Formula; Symmetry; System; Method; Remark; Result
GaPSeS₃; #1; selenium vacancy, growth conditions most conducive to defect formation; r2SCAN with HSE06 band edges; -; "formation energy with Fermi level at valence band top (charge +2) 0.08 eV; formation energy with Fermi level at valence band top (charge +1) 0.68 eV; formation energy with Fermi level at valence band top (charge 0) 1.51 eV; formation energy with Fermi level at valence band top (charge -1) 3.55 eV; formation energy with Fermi level at valence band top (charge -2) 5.85 eV"
kesterite Ag₂ZnSiSe₄; -; phosphorus-for-silicon substitution, growth conditions most conducive to defect formation; r2SCAN with HSE06 band edges; -; "formation energy with Fermi level at valence band top (charge +1) -0.17 eV; formation energy with Fermi level at valence band top (charge 0) 1.25 eV; formation energy with Fermi level at valence band top (charge -1) 2.90 eV"
Mg₂In₂Se₅; #164; zinc-for-indium substitution, growth conditions most conducive to defect formation; r2SCAN+rVV10 with HSE06 band edges; -; "formation energy with Fermi level at valence band top (charge +1) 0.47 eV; formation energy with Fermi level at valence band top (charge 0) 0.52 eV; formation energy with Fermi level at valence band top (charge -1) 1.02 eV"
Ca₄GeN₄; #14; nickel-for-germanium substitution, growth conditions most conducive to defect formation; r2SCAN with HSE06 band edges; further charges may be stable; "formation energy with Fermi level at valence band top (charge -2) 6.12 eV; formation energy with Fermi level at valence band top (charge -3) 9.41 eV"
TlCuThSe3; Cmcm; Th vacancy, in the growth that favours it most; r2SCAN+rVV10 with HSE06 band edges; further charges may be stable; "formation energy with Fermi level at valence band top (charge +2) 2.47 eV; formation energy with Fermi level at valence band top (charge +1) 2.62 eV; formation energy with Fermi level at valence band top (charge 0) 2.63 eV; formation energy with Fermi level at valence band top (charge -3) 4.40 eV; formation energy with Fermi level at valence band top (charge -4) 5.38 eV"
CsAg₅Te₃; #136; cadmium-for-silver substitution, at (0.18, 0.82, 0), Wyckoff 4g, synthesis conditions most conducive to this defect; r2SCAN+rVV10 with HSE06 band edges; -; "formation energy with Fermi level at valence band top (charge +1) 0.01 eV; formation energy with Fermi level at valence band top (charge 0) 0.52 eV"
hexagonal lithium phosphide; -; carbon-for-phosphorus substitution, growth conditions most conducive to defect formation; r2SCAN with HSE06 band edges; -; "formation energy with Fermi level at valence band top (charge +1) 1.96 eV; formation energy with Fermi level at valence band top (charge 0) 2.30 eV; formation energy with Fermi level at valence band top (charge -1) 3.29 eV"
Al2SiTe; I-42d; Al vacancy, in the growth that favours it most; r2SCAN+rVV10 with HSE06 band edges; -; "formation energy with Fermi level at valence band top (charge +1) 2.38 eV; formation energy with Fermi level at valence band top (charge 0) 3.07 eV; formation energy with Fermi level at valence band top (charge -1) 3.26 eV; formation energy with Fermi level at valence band top (charge -2) 4.50 eV; formation energy with Fermi level at valence band top (charge -3) 6.43 eV"